ordered Cd0.2Zn0.8O (No. 12); HSE06; theoretical electronic band gap 2.12 eV
In4Al2PBi5 (No. 156); r²SCAN; formation enthalpy -0.02 eV per atom
La4N2S3 (No. 15), -1.5% uniaxial strain along [010]; r2SCAN+D3(BJ)-ATM; orientationally averaged electronic relative permittivity εr,∞ 6.327; n_avg (long-wavelength limit, mean over directions) 2.515
ZnCdAs2P2 (No. 1); DD-RSH-CAM; theoretical electronic band gap 1.34 eV
AuGeTaO5 (C2/c); r²SCAN; average electron effective mass 0.57 mₑ
KAlSe2 (I-42d); r²SCAN; cell volume per atom 28.7 A^3/atom
Al2AsSb (Pmm2), on the lattice of Ga2AsSb; Hartree-Fock+SOC; theoretical electronic band gap 6.15 eV
Y5Ga (No. 123); HSE06; density of states within about 0.2 eV of the Fermi energy 1.037 states/eV per atom